Simulation summary

With r2SCAN meta-GGA, we obtain for the (001) facet of CaBe$_{4}$CN$_{2}$ (space group No. 38) (remark: may be polar) a surface energy γ of 1.52 J m-2.
With r2SCAN meta-GGA, we obtain for the (201) facet of Nb$_{6}$WBi (space group No. 200) a surface energy γ of 2.21 J m-2.
Calculations on the (110) facet of lead chromate oxide (space group No. 12) (NSP calculation) with r²SCAN+rVV10 yield a surface energy γ of 0.45 J m-2.
Calculations on the (11-20) surface of CuH (space group P63mc) with r2SCAN meta-GGA yield a surface energy γ of 0.52 J m-2.
Calculations on the (11-20) facet of ordered K$_{2}$Hg$_{0.5}$Cd$_{0.5}$As$_{0.5}$P$_{0.5}$ (space group No. 160) with r2SCAN meta-GGA yield a surface energy γ of 0.28 J m-2.
Calculations on the (210) facet of LiZnIn$_{3}$Bi$_{4}$ (space group No. 215) with r²SCAN+rVV10 yield a surface energy γ of 0.51 J m-2.
Calculations on the (10-1) surface of Fr3RbPt2BiSb3 (space group Pm) with r²SCAN+rVV10 yield a surface energy γ of 0.26 J m-2.
With r2SCAN meta-GGA, we obtain for the (10-11) facet of ZrNb$_{3}$Mn$_{6}$Fe$_{2}$ (space group No. 156) a surface energy γ of 2.38 J m-2.
With r²SCAN+rVV10, we obtain for the (100) facet of CrThS$_{3}$ (space group No. 62) a surface energy γ of 0.99 J m-2.
Calculations on the (113) facet of BaYCuFeO$_{5}$ (space group No. 129) with r²SCAN+U (remark: may be polar) yield a surface energy γ of 1.14 J m-2.
Calculations on the (100) facet of Co$_{2}$MnO$_{5}$(OH) (space group No. 8) with r²SCAN+rVV10 yield a surface energy γ of 1.44 J m-2.
With r2SCAN meta-GGA, we obtain for the (0001) surface of Zr8CoPd8Pb7Bi (space group R3m) a surface energy γ of 1.32 J m-2.
Calculations on the (110) facet of Y$_{3}$VPd$_{12}$ (space group No. 229) with r2SCAN meta-GGA yield a surface energy γ of 1.71 J m-2.
With DFT (PBEsol), we obtain for the (001) surface of SrCoSi (space group P4/nmm) (no spin) a surface energy γ of 0.35 J m-2.
Calculations on the (001) facet of ThCr$_{2}$Si$_{2}$C (space group No. 123) with r2SCAN meta-GGA yield a surface energy γ of 1.89 J m-2.
Calculations on the (10-11) facet of NaCdP (space group No. 194) with r2SCAN meta-GGA yield a surface energy γ of 0.51 J m-2.